Computed values

cubic gallium monoarsenide, substitutional Se on the As site paired with H in an interstitial position, +1 charge state, S = 1/2, near-C3v symmetry by PBEsol on HSE06 geometries (remark: this charge is never the stable one) -> total spin population on the As atoms 0.24 electrons, total spin population on the Ga atoms 0.25 electrons, total spin population on the H atoms 0.20 electrons, total spin population on the Se atoms 0.31 electrons